Computed values

crystal  space group  system  theory  remark  result
Mo3S4Se2  Cm  -  GW (G₀W₀@HSE06)  -  calculated smallest direct gap 1.877 eV
Hg2Mg5S4Se3  R3m  -  PET-MAD-S 1.6+D3(BJ) (machine-learned potential)  -  formation energy -1.2 eV/atom
orthorhombic SiSe2  Ibam  -3% biaxial strain in the (001) plane  MACE-MPA-0+D3(BJ) (machine-learned potential)  -  energy relative to the unstrained cell 5.464 meV/atom; mean in-plane stress, positive in tension -1.032 GPa
TaWCo3Cu  R3m  -  PBEsol+DMFT  -  largest lasting moment of a d shell in the paramagnet 0.462 μB; largest instantaneous moment of a d shell 1.537 μB; mass enhancement of the quasiparticles 1.508
C₆H₆Se₆  P2₁/c, no. 14  -  r²SCAN+D3(BJ)  -  calculated band gap 2.2 eV
Ta2Re4Mo  C2/m  -  GGA-PBEsol  -  lowest optical phonon at the zone centre (negative if imaginary) 109.2 cm⁻¹
HfMnCrO6  P312  -  r²SCAN  -  formation energy -2.6 eV/atom
CaRhAs  P4₂/mmc, no. 131  -  r²SCAN-L  -  calculated band gap 0.0 eV
LiCdBN₂  I4̄m2, no. 119  -  AM05+U  -  bulk modulus 79 GPa
rock-salt NaCl  Fm-3m  +1.5% biaxial strain in the (110) plane  r²SCAN  -  electron effective mass 0.41 m_e
La₂Pt₄InSi₃  P4̄m2, no. 115  -  TASK  -  reflectance at 589 nm 48.62 %; refractive index at 589 nm 2.166; extinction coefficient at 589 nm 2.615; refractive index at 193 nm 2.023; extinction coefficient at 193 nm 1.777
Mo₂WGe₂  P4/mbm, no. 127  -  PET-OMat-S (machine-learned potential)  -  lowest optical phonon at the zone centre (negative if imaginary) -78.93 cm⁻¹
ZnInBiTe  R3m, no. 160  -  PBEsol+D3  doubtful: it includes the strain energy of another functional's geometry  formation energy -0.1 eV/atom
UCu₂As₂  P3̄m1, no. 164  -  PBEsol+U+SOC  -  calculated band gap 0.0 eV
Sr₃Ge₂O₇  I4/mmm, no. 139  -  rigid-ion Morse (force field)  -  volume 12 Å³/atom
Co₃Pd₈  C2/m, no. 12  -  EAM (force field)  -  bulk modulus 200 GPa
Ta2Nb9  C2/m  +3% uniaxial strain along [001]  GGA-PBEsol  -  density of states within about 0.4 eV of the Fermi level 1.384 states/eV per atom; energy relative to the unstrained cell 4.608 meV/atom; uniaxial stress, positive in tension 2.729 GPa
CrTa4NbB6  P2/m  -  HSE06  -  formation energy -0.5 eV/atom
TiMo3S6Te2  P3m1  -  r²SCAN+D3(BJ)  -  formation energy -0.9 eV/atom
Y₂GeCl₂  R3̄m, no. 166  -  HSE06+D3(BJ)  doubtful: it includes the strain energy of another functional's geometry  formation energy -1.9 eV/atom
Mn2NiIn3  P4/mmm  -  PBEsol+SOC  -  magnetic moment 1.0 μB/atom
NS2  P42nm  at 2 GPa  HSE06+D3(BJ)  -  calculated smallest direct gap 2.099 eV
MoCr₂Ge  Ama2, no. 40  ε_biax = -1% in the (010) plane  GGA-PBEsol  -  calculated band gap 0.0 eV
RuO2  P42/mnm  +6.75% shear strain between [100] and [001]  r²SCAN  -  density of states within about 0.2 eV of the Fermi level 0.516 states/eV per atom; energy relative to the unstrained cell 18.03 meV/atom; shear stress 8.198 GPa